First-principles data

compound, symmetry, method, enthalpy of formation [eV/atom]
tetragonal TcAg2Zn, #129, DFT-r2SCAN, 0.0